{"compound": "α-manganese sulfide", "space_group": "Fm-3m", "system": "at a pressure of 3 GPa", "method": "r²SCAN+rVV10", "remark": "not the ground state", "magnetic moment [μ_B/atom]": 2.46}
{"compound": "VMo2S6", "system": "ultrathin sheet, fixed VSn2S6 cell", "method": "PBEsol", "magnetic moment [μ_B/atom]": 0.11}
{"compound": "iron", "space_group": "Im-3m", "system": "+1.6% (001) biaxial strain", "observed": "unstrained Fe (bcc, Im-3m): saturation moment per atom 2.2 μB (0 K)", "method": "WC", "magnetic moment [μ_B/atom]": 2.04}
{"compound": "Sr2LaNi3O7", "space_group": "Pmm2", "method": "PBE+U", "magnetic moment [μ_B/atom]": 0.39}
{"compound": "nickel", "observed": "saturation moment per atom 0.6 μB (fcc)", "method": "LDA (VWN)", "magnetic moment [μ_B/atom]": 0.59}
{"compound": "TaMnZnAl9", "space_group": "P-6m2", "method": "PBE", "magnetic moment [μ_B/atom]": 0.15}
{"compound": "SmCo2Ge2", "space_group": "I4/mmm", "system": "-1.6% biaxial strain in the (001) plane", "method": "PBEsol", "magnetic moment [μ_B/atom]": 1.16}
{"compound": "NiZnTe3O8", "space_group": "C2", "method": "PBE+U", "magnetic moment [μ_B/atom]": 0.00}
{"compound": "Cs2InTiH6", "space_group": "Fm-3m", "method": "revPBE", "magnetic moment [μ_B/atom]": 0.10}
{"compound": "Mg4Co2O7", "space_group": "Cmc21", "method": "PBE+U", "magnetic moment [μ_B/atom]": 0.00}
{"compound": "TiVS2Se2", "space_group": "P3m1", "method": "PBE", "magnetic moment [μ_B/atom]": 0.13}
{"compound": "Cs2InCoF6", "space_group": "Fm-3m", "method": "PBE", "magnetic moment [μ_B/atom]": 0.22}
{"compound": "SrMnSb2", "space_group": "I-4m2", "system": "at a pressure of 8 GPa", "method": "r²SCAN+rVV10", "magnetic moment [μ_B/atom]": 0.00}
{"compound": "Ba2MnFeO6", "space_group": "P4/mmm", "system": "-0.8% uniaxial strain parallel to [100]", "method": "PBEsol", "magnetic moment [μ_B/atom]": 0.68}
{"compound": "Cs5KFe2O5", "space_group": "Cm", "method": "PBE+U", "magnetic moment [μ_B/atom]": 0.00}
{"compound": "SnVS4", "system": "ultrathin sheet", "method": "PBEsol", "magnetic moment [μ_B/atom]": 0.11}